At the r2SCAN level, Nb4 O10 Rb1 (P2_1/c) (remark: the magnetic order is undecided) shows a net magnetization of 0.06 Bohr magnetons per atom.
At the r2SCAN level, Al1 Co9 Ti2 (P4/mmm) shows a net magnetization of 0.83 Bohr magnetons per atom.
According to r2SCAN+rVV10, HgZn13Ga2Al2S16Cl8 (P-4) has a net magnetization of 0.00 Bohr magnetons per atom.
At the r2SCAN level, Ni11 Os1 P4 (P1) shows a net magnetization of 0.00 Bohr magnetons per atom.
At the r2SCAN level, Hf1 Mg1 O3 (P6_3/mmc) shows a net magnetization of 0.00 Bohr magnetons per atom.
At the r2SCAN+rVV10 level, ordered InAs0.25P0.75 (Pmn2_1) shows a net magnetization of 0.00 Bohr magnetons per atom.
At the r2SCAN level, Ga1 Nb3 O9 (Pmc2_1) shows a net magnetization of 0.00 Bohr magnetons per atom.
According to r2SCAN, Ge3 Rh2 Te3 (R-3) has a net magnetization of 0.00 Bohr magnetons per atom.
At the r2SCAN level, Zr5Ge4 (Cmce) shows a net magnetization of 0.11 Bohr magnetons per atom.
At the r2SCAN level, Ir1 O6 Sr2 Ta1 (P2_1/c) shows a net magnetization of 0.00 Bohr magnetons per atom.
At the r2SCAN level, Ca2ZnAl (Pmc21) shows a net magnetization of 0.00 Bohr magnetons per atom.
At the r2SCAN+rVV10 level, Ge2 Hf2 Sb1 Te1 (P4/nmm) shows a net magnetization of 0.00 Bohr magnetons per atom.
At the r2SCAN level, Mn1 Te3 Zn2 (Cmc2_1) shows a net magnetization of 0.00 Bohr magnetons per atom.
According to HSEsol, Ga4 Ge6 N14 Zn3 (P3) has a net magnetization of 0.00 Bohr magnetons per atom.
At the r2SCAN level, Al1 Ba4 Cu1 Pt3 Si3 (R3) shows a net magnetization of 0.00 Bohr magnetons per atom.
According to r2SCANh, Cu1 O2 Y1 (P2_1/m) has a net magnetization of 0.00 Bohr magnetons per atom.
According to r2SCAN, Cu7GaAl6O14 (C2/m) has a net magnetization of 0.00 Bohr magnetons per atom.
At the r2SCANh level, As20 Ga19 Tl1 (I-4) shows a net magnetization of 0.00 Bohr magnetons per atom.
According to r2SCAN+rVV10, Hg2Cd3Se3S2 (C222) has a net magnetization of 0.00 Bohr magnetons per atom.
According to r2SCAN+rVV10, NaLa2Ti6Bi10 (Fmmm) (remark: the magnetic order is undecided) has a net magnetization of 0.03 Bohr magnetons per atom.
At the r2SCAN level, LiAg3O4 (P21/c) shows a net magnetization of 0.00 Bohr magnetons per atom.
According to r2SCAN, Ag24 Ca7 Cu1 F48 (Cmm2) (remark: the magnetic order is undecided) has a net magnetization of 0.09 Bohr magnetons per atom.
According to r2SCAN+rVV10, Ce4Ni3N7 (Immm) has a net magnetization of 0.00 Bohr magnetons per atom.
At the r2SCAN level, Co4 La1 Mg1 (F-43m) shows a net magnetization of 0.88 Bohr magnetons per atom.